- Ge2Si5C5 in Cm: DFT (LDA) (remark: doubtful: it includes the strain energy of another functional's geometry) energy of formation 0.6 eV per atom